We ran PET-OMAD-S (machine-learned potential) on SnSi4C5 (space group Cm) (+1% uniaxial strain along [010]) and found that its energy relative to the unstrained cell is 1.275 meV/atom and its uniaxial stress, positive in tension is 3.555 GPa.

We ran DFT (PBEsol) on cubic strontium zirconate and found that its mean electron mass is 0.49 electron masses.

When orthorhombic HfZr₃O₈ (space group #21) is calculated with r2SCAN meta-GGA, the density is 5.625 g/cm³, the mean distance to the nearest neighbour is 2.067 Å, the lattice constant a is 5.669 Å, the lattice constant b is 10.66 Å, the lattice constant c is 5.669 Å and the mean distance from the Zr site to its 6 nearest neighbours is 2.099 Å.

We ran DFT (PBEsol) on tetragonal MnFeNi₆ (space group #123) ((001) biaxial strain, ε = -2.4%) and found that its density of states within about 0.2 eV of the Fermi level is 0.773 states/eV per atom, its spin polarisation near the Fermi level is -31.84 %, its largest spin moment on one atom is 3.143 μB, its energy relative to the unstrained cell is 12.04 meV/atom and its mean in-plane stress, positive in tension is -7.909 GPa.

We ran PET-OMAD-S (machine-learned potential) on alpha-titanium (space group #194) (uniaxially strained by +1.5% along [1-100], zero transverse strain) and found that its energy relative to the unstrained cell is 2.125 meV/atom and its uniaxial stress, positive in tension is 2.430 GPa.

We ran rev-vdW-DF2 on trigonal SnNbS₂Se₂ (space group #156) and found that its volume is 22 Å³ per atom.

When B2NP (space group P3m1) is calculated with HSE06 hybrid DFT, the computed smallest direct gap is 1.822 eV.

We ran DFT (PBE) on WMo (space group Cmmm) (+4.5% biaxial strain in the (010) plane) and found that its volume is 17 Å³ per atom.

We ran GW (G0W0@PBE) on orthorhombic Na₂YSe₂F (space group #65) and found that its computed band gap is 2.4 eV.

We ran r²SCAN+rVV10 on cubic SrBaZr₂O₆ (space group #225) and found that its computed band gap is 3.8 eV.

When alpha-mercury sulfide ((0001) biaxial strain, ε = -2%) is calculated with revPBE+D3(BJ), the hole mass (harmonic mean over directions) is 1.478 m_e, the energy relative to the unstrained cell is 2.716 meV/atom and the mean in-plane stress, positive in tension is -1.015 GPa.

We ran AM05 on Hf9Zr (space group P-6m2) and found that its density of states within about 0.2 eV of the Fermi level is 0.751 states/eV per atom.

When Fe2B (I4/mcm) is measured, the density is 7.34 g/cm³ (298 K). When Fe2B (tetragonal, I4/mcm) is measured, a = 5.11 Å. We ran DFT-LDA on Fe2B (space group I4/mcm) (spins ferromagnetic) and found that its lattice constant a is 4.944 Å, its lattice constant c is 4.042 Å, its density is 8.236 g/cm³ and its mean distance to the nearest neighbour is 2.081 Å.

When tetragonal MgHgS₂ (space group #115) is calculated with PBEsol+D3(BJ), the energy of formation is -0.9 eV per atom.

When a two-dimensional structure of tin dioxide is calculated with PBE0@PBE, the ionization potential is 10.1 eV.

We ran PBE+U on orthorhombic CdMnZnS₃ (space group #44) ((001) biaxial strain, ε = -1.5%) and found that its net moment is 0.0 μB per atom.

We ran RPBE on Cs3CdCl5 (space group I4/mcm) and found that its mean electron mass is 0.59 electron masses.

We ran LAK on Heusler TiNi₂In and found that its density of states within about 0.2 eV of the Fermi level is 0.846 states/eV per atom and its mean Fermi velocity is 3.019 10⁵ m/s.

When wurtzite magnesium selenide (space group #186) is calculated with DFT (PBEsol), the static permittivity is 7.

We ran PET-OMat-S (machine-learned potential) on orthorhombic InGaSeTe (space group #69) and found that its energy of formation is -0.4 eV per atom.

When BeCo2Si (space group Fm-3m) is calculated with DFT (PBE), the volume is 10 Å³ per atom.

We ran r2SCAN meta-GGA on orthorhombic MgAl₃ (space group #65) ((001) biaxial strain, ε = +1.5%) and found that its density of states within about 0.2 eV of the Fermi level is 0.367 states/eV per atom and its mean in-plane stress, positive in tension is 1.591 GPa.

When orthorhombic Ge₃Si₅ (space group #25) ((001) biaxial strain, ε = +3%) is calculated with Tersoff (force field) (remark: without LO-TO splitting), the top optical phonon is 487 cm⁻¹.

When tetragonal GeSi₃O₈ (space group #81) is calculated with DFT (PBE), the computed smallest direct gap is 5.122 eV.